Calculated properties

orthorhombic Y2Mn2Ga [Cmmm, no. 65]
functional: MACE-MPA-0 (machine-learned potential)
lowest zone-center optical phonon frequency (negative if imaginary): 88.20 cm^-1

rhombohedral LuInTe2 [R3m, no. 160]
functional: PET-OMAD-S (machine-learned potential)
lowest zone-center optical phonon frequency (negative if imaginary): 54.41 cm^-1

tetragonal Nb8Ag [I4/mmm, no. 139]
functional: r²SCAN
lowest zone-center optical phonon frequency (negative if imaginary): 105.1 cm^-1

tetragonal MgHgZn2Se4 [I-42m, no. 121]
functional: GGA-PBEsol
lowest zone-center optical phonon frequency (negative if imaginary): 41.33 cm^-1

Co2PtNiAl2 [P4mm]
functional: r²SCAN
lowest zone-center optical phonon frequency (negative if imaginary): 111.6 cm^-1

tetragonal MgZr2Al [I4/mmm, no. 139]
functional: GGA-PBEsol
lowest zone-center optical phonon frequency (negative if imaginary): 127.5 cm^-1
phonon-limited basal-plane resistivity at 300 K: 24.07 μΩ·cm
phonon contribution to the c-axis resistivity at 300 K: 61.64 μΩ·cm
dimensionless electron–phonon coupling λ_el-ph: 0.516
300 K electron mean free path: 3.947 nm

tetragonal Hf2Ti2CN3 [P4mm, no. 99]
functional: PET-OMat-S (machine-learned potential)
lowest zone-center optical phonon frequency (negative if imaginary): 109.4 cm^-1

rhombohedral SrI2 [R-3m, no. 166]
functional: r2SCAN+D3(BJ)
lowest zone-center optical phonon frequency (negative if imaginary): 70.97 cm^-1

tetragonal WGe2 [I4/mmm, no. 139], +1% uniaxial strain along [110]
functional: r²SCAN
lowest zone-center optical phonon frequency (negative if imaginary): 157.5 cm^-1

trigonal SrNiSeO6 [P312, no. 149], at 2 GPa
functional: r²SCAN
lowest zone-center optical phonon frequency (negative if imaginary): 132.2 cm^-1
mean electronic dielectric constant ε_∞: 5.014
direction-averaged n(0): 2.239

FeS [P4/nmm], -1% uniaxial strain along [100]
functional: LDA
lowest zone-center optical phonon frequency (negative if imaginary): 259.7 cm^-1

tetragonal Sr2TiRuO6 [I4/m, no. 87], at 20 GPa
functional: SevenNet-l3i5 (machine-learned potential)
lowest zone-center optical phonon frequency (negative if imaginary): 82.08 cm^-1

orthorhombic Zn2SSe [Pmn21, no. 31]
functional: GGA-PBEsol
lowest zone-center optical phonon frequency (negative if imaginary): 62.97 cm^-1
average κ_L at 300 K: 16.79 W/(m·K)
κ_l,avg (300 K, no isotope scattering): 17.58 W/(m·K)

orthorhombic Ca4NBiTe [Cmcm, no. 63]
functional: r²SCAN
lowest zone-center optical phonon frequency (negative if imaginary): 64.94 cm^-1
mean electronic dielectric constant ε_∞: 7.677
direction-averaged n(0): 2.771

Cs2SrCdBi2 [P-4m2], on the lattice of Cs2SrMgBi2
functional: HSE
lowest zone-center optical phonon frequency (negative if imaginary): 38.16 cm^-1

w-BN [P63mc], +1.12% shear strain between [1-100] and [11-20]
functional: r²SCAN
lowest zone-center optical phonon frequency (negative if imaginary): 486.8 cm^-1
mean electronic dielectric constant ε_∞: 4.463
direction-averaged n(0): 2.112
experimental value: unstrained BN (phase not stated): electronic permittivity 4.5; unstrained BN (zincblende, F-43m): refractive index 2.117 (nominally at 540-590 nm)